DFT results

Calculations on an O atom (bonded to 1 In and 3 Zn; 2.42 Å from the defect) at an O vacancy (charge 0; the missing O was bonded to 2 In and 1 Zn; nearest metals In at 1.8 Å, In at 1.8 Å, Zn at 2.9 Å, Zn at 3.4 Å and Ga at 3.6 Å) in amorphous InGaZnO4 with HSE06 on r²SCAN geometries (remark: such values missed their lab check; a learned potential made the glass; the sign means little, as η is near 1) yield a ¹⁷O quadrupole coupling constant (C_Q) of -2.63 MHz.
Calculations on an O atom (bonded to 1 In and 2 Ga at 1.81 to 2.12 Å) in amorphous In-Ga mixed oxide with a molar In-to-Ga ratio of 1:1 (defect-free quenched configuration #3) with r²SCAN with semicore states (remark: such values missed their lab check; a learned potential made the glass) yield a ¹⁷O quadrupole coupling constant (C_Q) of 4.82 MHz.
With r2SCAN, we obtain for an O atom (bonded to 4 In; 3.33 Å from the defect) at an O vacancy (charge +2; the missing O was bonded to 3 In; nearest metals In at 2.1 Å, In at 2.3 Å, In at 2.5 Å, In at 2.9 Å and In at 3.4 Å) in amorphous InGaZnO_x (In/Ga/Zn molar ratio 10/1/1) (remark: such values missed their lab check; a learned potential made the glass) a ¹⁷O quadrupole coupling constant (C_Q) of 3.23 MHz and an electric-field-gradient (EFG) asymmetry η of 0.70.
Calculations on an O atom (bonded to 3 In and 1 Zn; 3.65 Å from the defect) at interstitial H (charge +1; as a hydroxyl; nearest metals In at 2.7 Å, In at 2.8 Å, In at 2.9 Å, In at 2.9 Å and In at 3.0 Å) in amorphous InGaZnO_x (In/Ga/Zn molar ratio 2/3/1) with HSE06 on r²SCAN geometries (remark: such values missed their lab check; a learned potential made the glass) yield a ¹⁷O quadrupole coupling constant (C_Q) of -2.29 MHz.
Calculations on an O atom (bonded to 4 In at 2.09 to 2.19 Å) in amorphous InGaZnO_x (In/Ga/Zn molar ratio 3/1/2) (defect-free quenched configuration #4) with HSE06 on r²SCAN geometries (remark: such values missed their lab check; a learned potential made the glass) yield a ¹⁷O quadrupole coupling constant (C_Q) of 2.35 MHz.
With LAK on r²SCAN geometries, we obtain for an O atom (bonded to 2 Ga and 1 Zn; 2.57 Å from the defect) at an O vacancy holding one H (charge +1; as H on metal; the missing O was bonded to 3 Ga; nearest metals Ga at 1.7 Å, Ga at 1.8 Å, Ga at 2.2 Å, Ga at 3.5 Å and Ga at 3.5 Å) in amorphous Ga-Zn mixed oxide with a molar Ga-to-Zn ratio of 5:1 (remark: such values missed their lab check; a learned potential made the glass) a ¹⁷O quadrupole coupling constant (C_Q) of 3.85 MHz.
Calculations on an O atom (bonded to 3 In and 1 Zn; 2.49 Å from the defect) at an O vacancy holding one H (charge -1; as H on metal; the missing O was bonded to 1 In and 2 Ga; nearest metals Zn at 1.7 Å, In at 1.8 Å, In at 2.3 Å, In at 2.4 Å and Ga at 3.5 Å) in amorphous In-Ga-Zn oxide (In:Ga:Zn = 4:1:1) with LAK on r²SCAN geometries (remark: such values missed their lab check; a learned potential made the glass; metals trap two of the electrons, and in HSE06 such forms are almost never as stable as charge +1) yield a ¹⁷O quadrupole coupling constant (C_Q) of 1.74 MHz.
Calculations on an O atom (bonded to 4 In; 3.94 Å from the defect) at interstitial H (charge -1; as H on metal; nearest metals In at 1.8 Å, In at 1.9 Å, Ga at 2.8 Å, Ga at 3.2 Å and In at 3.5 Å) in amorphous In-Ga oxide (In:Ga = 3:1) with LAK on r²SCAN geometries (remark: such values missed their lab check; a learned potential made the glass; usually not the lowest form at this charge) yield a ¹⁷O quadrupole coupling constant (C_Q) of 1.76 MHz.
Calculations on an O atom (bonded to 2 Ga and 1 Zn; 2.58 Å from the defect) at interstitial H (charge -1; as a hydroxyl; nearest metals Zn at 2.5 Å, Ga at 2.5 Å, In at 2.7 Å, Ga at 2.8 Å and Ga at 2.8 Å) in amorphous InGaZnO_x (In/Ga/Zn molar ratio 2/2/1) with r2SCAN (remark: such values missed their lab check; a learned potential made the glass; metals trap two of the electrons, and in HSE06 such forms are almost never as stable as charge +1) yield a ¹⁷O quadrupole coupling constant (C_Q) of 5.49 MHz and an electric-field-gradient (EFG) asymmetry η of 0.34.
Calculations on an O atom (bonded to 1 Ga and 2 Zn; 3.52 Å from the defect) at interstitial H (charge +1; as a hydroxyl; nearest metals Zn at 2.5 Å, Zn at 2.7 Å, Zn at 2.8 Å, Ga at 2.8 Å and Ga at 3.1 Å) in amorphous Ga-Zn oxide (Ga:Zn = 1:2) with r2SCAN (remark: such values missed their lab check; a learned potential made the glass; includes a lasting rearrangement of the glass) yield a ¹⁷O quadrupole coupling constant (C_Q) of 4.65 MHz and an electric-field-gradient (EFG) asymmetry η of 0.62.